Computed values

Calculations on Zn₃LuCsSe₅ (R3m) with r2SCAN+rVV10 yield an enthalpy of formation of -1.3 eV atom⁻¹.
Calculations on UTa4N5 (R-3m) with r2SCAN yield an enthalpy of formation of -1.3 eV atom⁻¹.
Calculations on ReMg₂LiN₄ (Pmn2₁) with PBE yield an enthalpy of formation of -0.7 eV atom⁻¹.
With PBE, we obtain for NbO (P-62m) an enthalpy of formation of -1.6 eV atom⁻¹. Experimentally, NbO (Pm-3m) has a formation enthalpy of -405.8 kJ/mol (298 K).
With r2SCAN, we obtain for ScKP₂O₆ (P-31c) an enthalpy of formation of -2.8 eV atom⁻¹.
With r2SCAN, we obtain for Cu2O(SeO3) (C2/m) an enthalpy of formation of -0.8 eV atom⁻¹.
With r2SCAN+rVV10, we obtain for Cr₂Mg₉Sb₂Se₇ (I4/mmm) an enthalpy of formation of -1.1 eV atom⁻¹.
Calculations on SbSeBr (Pnma) with r2SCAN+D4 yield an enthalpy of formation of -0.5 eV atom⁻¹.
With r2SCAN, we obtain for fluorite CdF2 (Fm-3m) an enthalpy of formation of -2.5 eV atom⁻¹. Measurements on CdF2 (Fm-3m) find a formation enthalpy of -700.4 kJ/mol, or -2.42 eV/atom (298 K, fluorine bomb calorimetry).
Calculations on NbMnPb₂O₆ (Cm) with r2SCAN+U yield an enthalpy of formation of -2.1 eV atom⁻¹.
With r2SCAN+rVV10, we obtain for KTl2ZnCl5 (P21) an enthalpy of formation of -1.5 eV atom⁻¹.
With r2SCAN, we obtain for AuP (Imma) an enthalpy of formation of -0.2 eV atom⁻¹.
Calculations on Zn₃Ru₂La (P6/mmm) with r2SCAN yield an enthalpy of formation of -0.2 eV atom⁻¹.
Calculations on ThI3Cl (P-1) with r2SCAN+rVV10 yield an enthalpy of formation of -1.7 eV atom⁻¹.
Calculations on TlSrTaO4 (P4/nmm) with HSE06 yield an enthalpy of formation of -2.5 eV atom⁻¹.
With r2SCAN+U+rVV10, we obtain for FeNiBr₄ (P2₁) an enthalpy of formation of -0.7 eV atom⁻¹.